Crystal  Symmetry  Case  Method  Result
monoclinic LaTaO₄  -  Sn_Ta, 1 in every 4 substituted  r²SCAN+D3(BJ)  cell spin magnetic moment 1 μ_B; maximum local spin moment 0.190 μ_B
(100)-oriented Pt₂NiZn surface  I4/mmm, tetragonal  d_slab = 3.9 Å  PBEsol  computed band gap Eg 0.00 eV